Calculated properties

the gas-phase ion-pair formation e⁻ + Mg(NEtMe)2 → Mg(NEtMe)⁻ + NEtMe⁺ (rearranged) + e⁻ by ωB97M-V//ωB97X-D3(BJ) (remark: not checked against measurements) → thermodynamic threshold energy at 0 K 7.07 eV
gas-phase dissociative ionization e⁻ + PtMe2(PMe3) → PtMe(PMe3)⁺ + CH3 + 2 e⁻ by ωB97M-V//ωB97X-D3(BJ) (remark: not checked against measurements) → thermodynamic threshold energy at 0 K 8.41 eV
gas-phase dissociative ionization e⁻ + SbCl2(OiPr) → SbCl(OiPr)⁺ + Cl + 2 e⁻ by B2GP-PLYP-D3(BJ)//ωB97X-D3(BJ) (remark: not checked against measurements) → thermodynamic threshold energy at 0 K 10.88 eV
gas-phase dissociative ionization of AsH2[N(SiMe3)2] by electron impact into AsH2⁺, neutral N(SiMe3)2 and 2 electrons, hmds: bis(trimethylsilyl)amido by r²SCAN-D4//ωB97X-D3(BJ) (remark: not checked against measurements) → thermodynamic threshold energy at 0 K 12.31 eV
gas-phase dissociative electron attachment e⁻ + GaH(NMe2)2 → GaH(NMe2)⁻ + NMe2 by CCSD(T)//ωB97X-D3(BJ) (remark: not checked against measurements) → thermodynamic threshold energy at 0 K 1.99 eV
gas-phase dissociative electron attachment e⁻ + Hf(NHtBu)(OMe)3 → Hf(OMe)3 + NHtBu⁻ by B2GP-PLYP-D3(BJ)//ωB97X-D3(BJ) (remark: not checked against measurements) → thermodynamic threshold energy at 0 K 3.65 eV
gas-phase dissociative electron attachment e⁻ + In(OH)(Me-amd)2 → In(Me-amd)2⁻ + OH, Me-amd: N,N'-dimethylacetamidinato by B2GP-PLYP-D3(BJ)//ωB97X-D3(BJ) (remark: not checked against measurements) → thermodynamic threshold energy at 0 K 2.52 eV
the gas-phase dissociative electron attachment e⁻ + Y(allyl)3 → Y(allyl)2⁻ + allyl by PBE0-D3(BJ)//ωB97X-D3(BJ) (remark: not checked against measurements; a ground state's spin is unsure) → thermodynamic threshold energy at 0 K 2.40 eV
the gas-phase dissociative electron attachment e⁻ + Ru(CO)2(tBu-dad) → Ru(CO)2 + tBu-dad⁻, tBu-dad: 1,4-di-tert-butyl-1,4-diazabutadiene by PBE0-D3(BJ)//ωB97X-D3(BJ) (remark: not checked against measurements; a ground state's spin is unsure) → thermodynamic threshold energy at 0 K 2.67 eV
gas-phase ion-pair formation e⁻ + Mo(CO)5(py) → Mo(CO)4(py)⁻ + CO⁺ + e⁻, py: pyridine by B2GP-PLYP-D3(BJ)//ωB97X-D3(BJ) (remark: not checked against measurements) → thermodynamic threshold energy at 0 K 14.50 eV
gas-phase dissociative electron attachment e⁻ + Pt(MeCp)Me2(NH2) → Pt(MeCp)Me(NH2) + CH3⁻ by PBE0-D3(BJ)//ωB97X-D3(BJ) (remark: not checked against measurements) → thermodynamic threshold energy at 0 K 1.90 eV
the gas-phase ion-pair formation e⁻ + ZrCl3(NSi2H6) → ZrCl2(NSi2H6)⁺ (rearranged) + Cl⁻ + e⁻ by CCSD(T)//ωB97X-D3(BJ) (remark: not checked against measurements) → thermodynamic threshold energy at 0 K 7.90 eV
gas-phase dissociative ionization e⁻ + MgPh2 → MgPh⁺ + Ph + 2 e⁻ by PBE0-D3(BJ)//ωB97X-D3(BJ) (remark: not checked against measurements) → thermodynamic threshold energy at 0 K 9.53 eV
gas-phase ion-pair formation e⁻ + As(NH2)(OtBu)2 → As(NH2)(OtBu)⁺ + OtBu⁻ + e⁻ by r²SCAN-D4//ωB97X-D3(BJ) (remark: not checked against measurements) → thermodynamic threshold energy at 0 K 7.66 eV
e⁻ + MoO2Cl2(OC4H8) → [MoO2Cl(OC4H8)]⁺ + Cl⁻ + e⁻ in the gas phase, thf: tetrahydrofuran by ωB97M-V//ωB97X-D3(BJ) (remark: not checked against measurements) → thermodynamic threshold energy at 0 K 6.78 eV
the gas-phase dissociative ionization e⁻ + WCl5(NMe3) → WCl5 + NMe3⁺ + 2 e⁻ by ωB97M-V//ωB97X-D3(BJ) (remark: not checked against measurements) → thermodynamic threshold energy at 0 K 8.83 eV
the gas-phase dissociative electron attachment e⁻ + MoCl3(NMe2) → MoCl2(NMe2) + Cl⁻ by CCSD(T)//ωB97X-D3(BJ) (remark: not checked against measurements) → thermodynamic threshold energy at 0 K -0.13 eV
gas-phase dissociative ionization e⁻ + Pt(OH)(Me-amd) → Pt(Me-amd)⁺ + OH + 2 e⁻, Me-amd: N,N'-dimethylacetamidinato by B2GP-PLYP-D3(BJ)//ωB97X-D3(BJ) (remark: not checked against measurements) → thermodynamic threshold energy at 0 K 10.35 eV
gas-phase reaction e + Fe(CO)4(N2) → CO⁺ + Fe(CO)3(N2) + 2e by PBE0-D3(BJ)//ωB97X-D3(BJ) (remark: the double hybrid and the other functionals disagree) → thermodynamic threshold energy at 0 K 15.22 eV
gas-phase dissociative ionization e⁻ + BH(NMe2)2 → BH(NMe2) + NMe2⁺ (rearranged) + 2 e⁻ by B2GP-PLYP-D3(BJ)//ωB97X-D3(BJ) (remark: not checked against measurements) → thermodynamic threshold energy at 0 K 10.48 eV
the gas-phase ion-pair formation e⁻ + TeMe(NHtBu) → Te(NHtBu)⁺ + CH3⁻ + e⁻ by PBE0-D3(BJ)//ωB97X-D3(BJ) (remark: not checked against measurements; a ground state's spin is unsure) → thermodynamic threshold energy at 0 K 9.64 eV
the gas-phase dissociative ionization e⁻ + PMe2(tBu) → PMe2 + tBu⁺ + 2 e⁻ by r²SCAN-D4//ωB97X-D3(BJ) (remark: not checked against measurements) → thermodynamic threshold energy at 0 K 9.19 eV
gas-phase dissociative electron attachment e⁻ + BMe2(CH2Ph) → BMe2⁻ + CH2Ph by PBE0-D3(BJ)//ωB97X-D3(BJ) (remark: not checked against measurements) → thermodynamic threshold energy at 0 K 3.86 eV
gas-phase dissociative ionization e⁻ + Te(NHMe)(NEtMe) → Te(NHMe) + NEtMe⁺ (rearranged) + 2 e⁻ by PBE0-D3(BJ)//ωB97X-D3(BJ) (remark: not checked against measurements) → thermodynamic threshold energy at 0 K 6.96 eV